DFT results

hexagonal Zr2SiO3 in P-6m2 was studied in GGA-PBE, where its formation energy equals -1.86 eV/atom.